DFT results

* tetragonal AgInS₂: derived from a search for surface states (r2SCAN) (remark: may differ on a face or cut of like energy) fraction of the bulk semilocal band gap retained at the surface 100 %
* Ca₂P₂Sr (No. 164): DFT-HSE06 mean atomic volume 28.6 Å³/atom
* LiNbO₃ (No. 146), spin-unpolarized: DFT-r2SCAN mass density 4.38 g cm⁻³, cohesive energy Ec 6.06 eV atom⁻¹ [lab value: LiNbO3 (point group 3m, R3c): density = 4.7 g/cm³ (single crystal)]
* O₇Sb₂Sr₂ weberite: a search for surface states (r2SCAN) theoretical band gap of the surface at the semilocal level 1.43 eV
* RbBS2 (R-3c): DFT-r2SCAN net magnetization 0.00 μ_B/atom
* Cd4ZnS5 (R3m): r2SCAN+rVV10 mean atomic volume 23.8 Å³/atom
* beta-SnS (Cmcm): r2SCAN+rVV10 formation energy -0.51 eV atom⁻¹ [lab value: SnS (Pnma): formation enthalpy = -100 kJ/mol (298 K)]
* Ba3SrTa2O9 (P63/m): DFT-r2SCAN r2SCAN-calculated ε_inf 3.71